Q: What does DFT-r2SCAN give for CdBeSe₂ (Pmc2₁)?
A: The refractive index for light polarized along the a axis is 2.417, the refractive index for light polarized along the b axis is 2.496 and the index of refraction for c-polarized light is 2.483.

Task: estimate the DFT-r2SCAN result for CuInGeS₄ (I4̄).
Answer: ordinary index of refraction no (E ⊥ c) 2.575 and index of refraction for c-polarized light 2.594

Q: What does r²SCAN and r²SCAN+rVV10 give for Ba4Si2Te5Se3 (P1)?
A: The RI for light linearly polarised in the direction θ = 69° (from z), φ = −61° (from x) is 2.404, the RI for light linearly polarised in the direction θ = 80° (from z), φ = −155° (from x) is 2.443 and the RI for light linearly polarised in the direction θ = 23° (from z), φ = 92° (from x) is 2.484.

Task: estimate the DFT-r2SCAN result for SmBS₃ (Pna2₁).
Answer: refractive index for light polarized along the a axis 2.431, refractive index for light polarized along the b axis 2.527 and index of refraction for c-polarized light 2.523

Q: What does DFT-r2SCAN give for GeNb₂O₆ (R3)?
A: The ordinary index of refraction no (E ⊥ c) is 2.294 and the index of refraction for c-polarized light is 2.258.

Task: estimate the r²SCAN and r²SCAN+rVV10 result for AgIn₄GaSe₈ (P4̄2m).
Answer: ordinary index of refraction no (E ⊥ c) 2.681 and index of refraction for c-polarized light 2.676

Task: estimate the DFT-r2SCAN result for GaAl₂As₃ (Cc).
Answer: refractive index for light polarized along the b axis 3.024, RI for light linearly polarised in the direction θ = 74° (from z), φ = 180° (from x) 3.024 and RI for light linearly polarised in the direction θ = 16° (from z), φ = 0° (from x) 3.026

Task: estimate the DFT-r2SCAN result for Mg₄Te₃S (Pmn2₁).
Answer: refractive index for light polarized along the a axis 2.173, refractive index for light polarized along the b axis 2.178 and index of refraction for c-polarized light 2.203

Q: What does DFT-r2SCAN give for ZnGaAlTeSe₃ (P1)?
A: The RI for light linearly polarised in the direction θ = 81° (from z), φ = −43° (from x) is 2.569, the RI for light linearly polarised in the direction θ = 58° (from z), φ = 52° (from x) is 2.594 and the RI for light linearly polarised in the direction θ = 33° (from z), φ = −147° (from x) is 2.621.

Task: estimate the DFT-r2SCAN result for LiGa(NH₂)₄ (P2₁).
Answer: RI for light linearly polarised in the direction θ = 36° (from z), φ = 180° (from x) 1.615, refractive index for light polarized along the b axis 1.645 and RI for light linearly polarised in the direction θ = 54° (from z), φ = 0° (from x) 1.648

Task: estimate the DFT-r2SCAN result for langasite-type Ca₃Ga₃TaSi₂O₁₄.
Answer: ordinary index of refraction no (E ⊥ c) 1.787 and index of refraction for c-polarized light 1.855

Q: What does DFT-r2SCAN give for Ta₂Ru₃Sn₂ (R3m)?
A: The ordinary index of refraction no (E ⊥ c) is 5.020 and the index of refraction for c-polarized light is 4.864.

Task: estimate the DFT-r2SCAN result for Mg₃TeO₆ (R3).
Answer: ordinary index of refraction no (E ⊥ c) 1.800 and index of refraction for c-polarized light 1.790

Q: What does DFT-r2SCAN give for Zn₃Ti₂O₇ (Cmc2₁)?
A: The refractive index for light polarized along the a axis is 2.374, the refractive index for light polarized along the b axis is 2.403 and the index of refraction for c-polarized light is 2.411.

Q: What does DFT-r2SCAN give for Li₂TaNbO₆ (R3)?
A: The ordinary index of refraction no (E ⊥ c) is 2.197 and the index of refraction for c-polarized light is 2.175.

Q: What does DFT-r2SCAN give for Ag₂Ga₂Te₃S (C2)?
A: The RI for light linearly polarised in the direction θ = 67° (from z), φ = 180° (from x) is 2.981, the refractive index for light polarized along the b axis is 3.003 and the RI for light linearly polarised in the direction θ = 23° (from z), φ = 0° (from x) is 3.012.

Task: estimate the r²SCAN and r²SCAN+rVV10 result for ZnTe (P6₃mc).
Answer: ordinary index of refraction no (E ⊥ c) 2.788 and index of refraction for c-polarized light 2.793
As measured, ZnTe (F-43m) has a refractive index of 2.7 (n_infinity, electronic long-wavelength limit). As measured, ZnTe (cubic, point group -43m, F-43m) has a refractive index of 2.93 (single crystal, at 690 nm).

Q: What does r²SCAN and r²SCAN+rVV10 give for Cd₄BeTe₅ (I4̄)?
A: The ordinary index of refraction no (E ⊥ c) is 2.728 and the index of refraction for c-polarized light is 2.742.

Task: estimate the r²SCAN and r²SCAN+rVV10 result for YAlSe₃ (Pm).
Answer: RI for light linearly polarised in the direction θ = 83° (from z), φ = 180° (from x) 2.207, RI for light linearly polarised in the direction θ = 7° (from z), φ = 0° (from x) 2.358 and refractive index for light polarized along the b axis 2.468

Task: estimate the DFT-r2SCAN result for P₂Se₂O₉ (Cc).
Answer: RI for light linearly polarised in the direction θ = 7° (from z), φ = 0° (from x) 1.916, refractive index for light polarized along the b axis 1.982 and RI for light linearly polarised in the direction θ = 83° (from z), φ = 180° (from x) 2.076

Task: estimate the DFT-r2SCAN result for melilite-type Sr₂ZnGe₂OS₆.
Answer: ordinary index of refraction no (E ⊥ c) 2.096 and index of refraction for c-polarized light 2.164

Q: What does DFT-r2SCAN give for CdZnTeSe (R3m)?
A: The ordinary index of refraction no (E ⊥ c) is 2.667 and the index of refraction for c-polarized light is 2.671.

Q: What does DFT-r2SCAN give for BiZnO3 (R3)?
A: The ordinary index of refraction no (E ⊥ c) is 2.595 and the index of refraction for c-polarized light is 2.435.

Task: estimate the DFT-r2SCAN result for GeS (Imm2).
Answer: refractive index for light polarized along the a axis 2.950, refractive index for light polarized along the b axis 2.592 and index of refraction for c-polarized light 2.961
Experiment gives GeS (Pnma) a refractive index of 3.5 (single crystal, 298 K, zero-frequency limit, electronic part only) and a refractive index of 3.48 (at 589 nm).

Q: What does DFT-r2SCAN give for C5H10ErNO8 (P21)?
A: The RI for light linearly polarised in the direction θ = 35° (from z), φ = 0° (from x) is 1.607, the refractive index for light polarized along the b axis is 1.609 and the RI for light linearly polarised in the direction θ = 55° (from z), φ = 180° (from x) is 1.645.

Task: estimate the r²SCAN and r²SCAN+rVV10 result for Mg₂ZnTe₃ (Cc).
Answer: RI for light linearly polarised in the direction θ = 69° (from z), φ = 0° (from x) 2.395, refractive index for light polarized along the b axis 2.395 and RI for light linearly polarised in the direction θ = 21° (from z), φ = 180° (from x) 2.409

Task: estimate the DFT-r2SCAN result for C₇H₃N₂NaO₆ (P3₁21).
Answer: ordinary index of refraction no (E ⊥ c) 1.664 and index of refraction for c-polarized light 1.692

Task: estimate the DFT-r2SCAN result for CsNdP₄O₁₂ (P2₁).
Answer: refractive index for light polarized along the b axis 1.559, RI for light linearly polarised in the direction θ = 16° (from z), φ = 0° (from x) 1.561 and RI for light linearly polarised in the direction θ = 74° (from z), φ = 180° (from x) 1.566

Q: What does DFT-r2SCAN give for HgZn₂Se₃ (Cc)?
A: The RI for light linearly polarised in the direction θ = 36° (from z), φ = 180° (from x) is 2.772, the refractive index for light polarized along the b axis is 2.792 and the RI for light linearly polarised in the direction θ = 54° (from z), φ = 0° (from x) is 2.815.

Q: What does r²SCAN and r²SCAN+rVV10 give for InAsS₄ (I4̄)?
A: The ordinary index of refraction no (E ⊥ c) is 2.325 and the index of refraction for c-polarized light is 2.392.

Q: What does DFT-r2SCAN give for Ba₂MgBi₂ (Cmc2₁)?
A: The refractive index for light polarized along the a axis is 3.223, the refractive index for light polarized along the b axis is 3.126 and the index of refraction for c-polarized light is 3.175.

Task: estimate the r²SCAN and r²SCAN+rVV10 result for BiGaTe (Cm).
Answer: RI for light linearly polarised in the direction θ = 48° (from z), φ = 180° (from x) 2.962, RI for light linearly polarised in the direction θ = 42° (from z), φ = 0° (from x) 2.972 and refractive index for light polarized along the b axis 3.430